{"compound": "zinc indium sulfide (Zn3In2S6)", "space_group": "No. 156", "method": "r2SCAN+rVV10", "surface sulfur vacancy formation energy [eV]": 0.91}
{"compound": "LaPS", "space_group": "No. 62", "system": "element: S, face: (0 0 1)", "method": "r2SCAN+rVV10", "surface sulfur vacancy formation energy [eV]": 4.25}
{"compound": "β-GaS", "space_group": "P63/mmc", "system": "element: S", "method": "r2SCAN", "surface sulfur vacancy formation energy [eV]": 3.27}
{"compound": "bismuth indium sulfide (Bi3InS6)", "space_group": "No. 160", "method": "r2SCAN+rVV10", "surface sulfur vacancy formation energy [eV]": 1.13}
{"compound": "TiS3", "space_group": "P21/m", "method": "r2SCAN+rVV10", "surface sulfur vacancy formation energy [eV]": 0.35}
{"compound": "bismuth indium sulfide (Bi3In4S10)", "space_group": "No. 2", "method": "r2SCAN+rVV10", "surface sulfur vacancy formation energy [eV]": 1.17}
{"compound": "argyrodite-type Ag8TiS6", "method": "r2SCAN+rVV10", "surface sulfur vacancy formation energy [eV]": 1.20}
{"compound": "NbS3-I", "method": "r2SCAN+rVV10", "surface sulfur vacancy formation energy [eV]": 0.77}